DFT results

DD-PBE0 on r²SCAN geometries run on an extra Sb atom in hydrogenated amorphous silicon nitride (SiN:H) with 20% H, charge +1, Fermi level at mid-gap, mean over cells' lowest sites (remark: not checked against measurements; the glass is a bond-switching model; the guest binds to a flaw of the glass in some cells) finished: solution energy (against a free Sb atom) = -0.05 eV
r²SCAN-D4/SMD//B3LYP-D4 run on reaction of aqueous HF plus H3O⁺ that breaks the Zr–N bond in a Zr(OH)3-NHZr(OH)3 cluster representing the oxidized surface of zirconium nitride, microsolvated by 3 additional H2O, c(preassociated etchant) = 1 mol/L, entering ligand first adds to the metal center (remark: this method missed its lab check; no saddle was found, so a constrained structure stands in for it; includes the metal's uptake of water; the metal may hold too few waters; forms with a further bridge, which can be much lower, were left out) finished: Gibbs energy of the second transition state relative to the separated reactants (Zr-N breaks, 25 °C) = -156.1 kJ/mol